Within r2SCAN+rVV10, Zr(NMe2)4 adsorbed on Si(111), with one CH3 on each top Si atom (non-dissociative adsorption, θ = 0.87 nm⁻²) (remark: not checked against measurements) is found to have an adsorption energy (negative if bound) of -0.59 eV.